Calculated properties

With HSE06, we obtain for a (1 1 1) slab of Cs2PoI6 (space group #225) (13.5 Å thick film) an electron affinity of 3.9 eV.
Calculations on a (0 1 0) slab of Cd5STe4 (space group #8) (4.5 Å thick film) with N12 yield an electron affinity of 3.2 eV.
With r2SCAN+rVV10, we obtain for a (11-20) slab of InMnCsCl6 (space group #149) (9.8 Å thick film) an electron affinity of 3.7 eV.
Calculations on the (001) surface of KCuS (space group Pnma) (9.3 Å film) with HSE06 yield an electron affinity of 2.3 eV.
With r2SCAN+D3(BJ), we obtain for the (10-10) surface of α-UO3 (space group P-3m1) (9.8 Å film) an electron affinity of 5.6 eV.
Calculations on the (110) surface of BeTlCl3 (space group C2/m) (13.6 Å film) with HSE06 yield an electron affinity of 2.2 eV.
With PBEsol, we obtain for a (1 0 0) slab of CuGdOSe (space group #129) (5.8 Å thick film) an electron affinity of 3.0 eV.
With HSE06, we obtain for the (100) surface of In5P4Sb (space group Imm2) (8.5 Å film) an electron affinity of 3.7 eV.
With r2SCAN+SOC, we obtain for the (100) surface of BaZrWN4 (space group P21/m) (10.9 Å film) an electron affinity of 3.1 eV.
With r2SCAN, we obtain for a (1 1 0) slab of ZrNH (space group #216) (3.5 Å thick film) an electron affinity of 2.3 eV.
Calculations on a (010) film of ZnBeS2 (~12 Å thick ({10-10} of the parent hexagonal lattice)) with WC yield an electron affinity of 3.0 eV.
Calculations on a (0 0 1) slab of SnBaS3 (space group #62) (21.8 Å thick film) with r2SCAN yield an electron affinity of 3.7 eV.
With HSE06, we obtain for a (0 1 0) slab of ZnHgCdSe3 (space group #8) (6.3 Å thick film) an electron affinity of 4.0 eV.
Calculations on a sheet of GaSe with PBEsol+D3(BJ) yield an electron affinity of 3.7 eV.
Calculations on a (11-20) slab of LaOH (space group #166) (10.0 Å thick film) with r2SCAN+D4+SOC yield an electron affinity of 1.1 eV.
With r2SCAN, we obtain for the (11-20) surface of CsPbTlBr6 (space group P312) (11.3 Å film) an electron affinity of 4.8 eV.